compound, system, method, remark, result
the gas-phase dissociative ionization e⁻ + SnMe(NH2)2 → Sn(NH2)2⁺ + CH3 + 2 e⁻, -, B2GP-PLYP-D3(BJ)//ωB97X-D3(BJ), not checked against measurements, thermochemical threshold energy at 0 K 9.20 eV
CH2CHCH adspecies on the Si termination of NiSi2(111), -, r2SCAN+rVV10//rev-vdW-DF2, the same calculation in rev-vdW-DF2 missed its lab check, formation energy (against CH4(g) and H2(g)) 2.93 eV
amorphous Ga-Zn oxide (Ga:Zn = 1:5), "O atom (of a hydroxyl; neighbours Zn at 2.01 Å (which has 4 O), Zn at 2.09 Å (4 O), Zn at 2.18 Å (4 O); H at 0.969 Å; 0.97 Å from the defect) at interstitial H (charge +1; as a hydroxyl; nearest metals Zn at 2.6 Å, Zn at 2.7 Å, Zn at 2.8 Å, Zn at 3.0 Å and Zn at 3.0 Å)", r2SCAN, "not checked against measurements; a learned potential made the glass; includes a lasting rearrangement of the glass; without the cell's charged background, about 0.2 eV higher per unit of positive charge; with the core hole its sign may differ", initial-state O 1s binding-energy shift (relative to its element's mean in the defect-free film) 0.93 eV; initial-state O 1s binding-energy shift (relative to the same atom without the defect) 0.97 eV
"the aqueous cleavage of the Si-O bond of C6H18O3Si3 (SMILES C[Si]1(C)O[Si](C)(C)[O:2][Si:1](C)(C)O1, between its mapped atoms) by water", "3 further explicit waters, in pure water, direct path with no adduct", ωB97M-V/SMD//B3LYP-D4, this method missed its lab check, "electronic energy of the reactant complex relative to the separated reactants -29.5 kJ/mol; electronic energy of the transition state relative to the separated reactants (Si-O forms, Si-O breaks and 4 H transfers) 89.2 kJ/mol; electronic energy of the product complex relative to the separated reactants -36.9 kJ/mol"
the gas-phase ion-pair formation e⁻ + Ti(CH2SiMe3)Cl3 → TiCl3⁻ + CH2SiMe3⁺ (rearranged) + e⁻, -, r2SCAN-D4//ωB97X-D3(BJ), not checked against measurements, thermochemical threshold energy at 0 K 7.19 eV
"TiCl4 on TiN(111) terminated by a complete O layer in the following N positions, with H on one third of the O", "coverage 1.08 per nm², intact", vdW-DF2, an idealized termination, shortest bond from adsorbate Ti to surface O 1.97 Å
[Ir(NH3)(OH)(H2O)4]2+ (solvent: water), "octahedral, singlet", B3LYP-D4/C-PCM with 12 explicit outer waters, -, mean bond length from Ir to ammonia 2.053 Å; mean bond length from Ir to hydroxide 2.045 Å; mean bond length from Ir to water 2.089 Å; number of hydrogen bonds donated to the outer waters 9; number of hydrogen bonds accepted from the outer waters 3
the gas-phase reaction GeCl3(SMe) → GeCl3 + SMe, -, a collision-limit estimate on r2SCAN-D4//PBE0-D3(BJ), not checked against measurements, log10 of an upper bound on the high-pressure rate constant in s⁻¹ (200 °C) -12.0; log10 of an upper bound on the high-pressure rate constant in s⁻¹ (300 °C) -6.7; log10 of an upper bound on the high-pressure rate constant in s⁻¹ (400 °C) -2.9
"SiGe oxide etching by HF2⁻(aq) (cluster Ge(OH)3-OSiH3, Ge-O bond broken)", "3 further explicit waters, etchant at 1 mol/L, associative path", ωB97M-V/C-PCM//B3LYP-D4, this method missed its lab check, "Gibbs energy of the reactant complex relative to the separated reactants (25 °C) 6.3 kJ/mol; Gibbs energy of the first transition state relative to the separated reactants (Ge-F forms, 25 °C) 19.7 kJ/mol; Gibbs energy of the intermediate relative to the separated reactants (adduct, 25 °C) 3.1 kJ/mol; Gibbs energy of the second transition state relative to the separated reactants (Ge-O breaks and H transfer, 25 °C) 28.6 kJ/mol; Gibbs energy of the product complex relative to the separated reactants (25 °C) -13.0 kJ/mol"
gaseous Ru(C6H6)(chd)⁻, "doublet, anion of: (benzene)(1,3-cyclohexadiene)ruthenium", ωB97X-D3(BJ), more diffuse functions might bind the anion more; the ion is at best metastable, "Hirshfeld charge on the Ru atom 0.35 e; Hirshfeld charge on the benzene ligand -0.67 e; Hirshfeld charge on the 1,3-cyclohexadiene ligand -0.68 e; Hirshfeld spin population on the Ru atom 0.15; Hirshfeld spin population on the benzene ligand 0.79; Hirshfeld spin population on the 1,3-cyclohexadiene ligand 0.06"
"InGaZnO4 (amorphous, quench rate = 3 K/ps)", "O atom (of a hydroxyl; neighbours In at 2.19 Å (which has 6 O), In at 2.20 Å (5 O), In at 2.29 Å (5 O); H at 0.997 Å; 1.0 Å from the defect) at interstitial H (charge +1; as a hydroxyl; nearest metals In at 2.5 Å, In at 2.7 Å, In at 2.7 Å, Zn at 2.7 Å and Ga at 2.7 Å)", r2SCAN with a full core hole, such values missed their lab check; a learned potential made the glass, shift of the onset of the O K-edge absorption (relative to the same atom without the defect) 2.13 eV; shift of the centroid of the O K-edge absorption (relative to the same atom without the defect) 0.89 eV
cubic diamond (C), "substitutional Ag (Ag_C), in its lowest form at each charge", HSE06, the spin is unsure, "lowest principal value of the elastic dipole (positive if it expands the crystal) (charge -1, Fermi level at the valence band top) 37.0 eV; middle principal value of the elastic dipole (positive if it expands the crystal) (charge -1, Fermi level at the valence band top) 37.0 eV; highest principal value of the elastic dipole (positive if it expands the crystal) (charge -1, Fermi level at the valence band top) 50.8 eV"
the transition state of the gas-phase reaction Hf(MeCp)2(CH3)2 + HOSiH2OSiH2OH → Hf(OSiH2OSiH2OH)(MeCp)(CH3)2 + MeCpH, singlet path; second reactant: a molecular model of a pair of neighbouring silanols; surface modeled: silica; MeCpH: 1-methylcyclopentadiene, ωB97X-D3(BJ), "another of the model's groups binds in the highest saddle, which may lie too low", magnitude of the imaginary frequency 1101 cm-1; Hf-O distance (additional bond between the two reactants) 2.35 Å; Hf-O Mayer bond order (additional bond between the two reactants) 0.36; C-H distance (additional bond between the two reactants) 1.93 Å; C-H Mayer bond order (additional bond between the two reactants) 0.13; total Hirshfeld charge on the first reactant's atoms -0.03 e
aqueous cleavage of the Si-O bond of Si(OSi(OH)3)2F-OSi(OH)3 (a cluster model of SiO2) by water (helped by H3PO4), "3 further explicit waters, etchant at 1 mol/L, associative path", ωB97M-V/SMD//B3LYP-D4, this method missed its lab check, "Gibbs energy of the reactant complex relative to the separated reactants (25 °C) 11.2 kJ/mol; Gibbs energy of the first intermediate relative to the separated reactants (adduct, 25 °C) 53.5 kJ/mol; Gibbs energy of the second intermediate relative to the separated reactants (adduct, 25 °C) 66.7 kJ/mol; Gibbs energy of the third intermediate relative to the separated reactants (adduct, 25 °C) 57.9 kJ/mol; Gibbs energy of the fourth transition state relative to the separated reactants (Si-O breaks, 25 °C) 57.9 kJ/mol; Gibbs energy of the product complex relative to the separated reactants (25 °C) 42.4 kJ/mol"
"dried amorphous SiO2 surface with strained, exposed Si and a free OH density of 1.4 nm⁻²", "Al atom (bonded to 2 C and Cl, and to O of the surface) of intact adsorbed AlMe2Cl, coverage 0.69 per nm²", PBEsol ΔSCF on r2SCAN+rVV10 geometries, "not checked against measurements; one small patch, and a learned potential made the glass; the surface is metastable, as it has a lower form; at best metastable, as a reacted form is lower", core-level Al 2p3/2 binding-energy shift (relative to Al bonded to 2 C and Cl in gaseous AlMe2Cl) -0.73 eV
In5 cluster adsorbed on clean ZrN(100), unreacted with the surface, PBEsol, the same calculation in r2SCAN+rVV10 missed its lab check, energy of the heaped or upright form less the flat-lying form 0.38 eV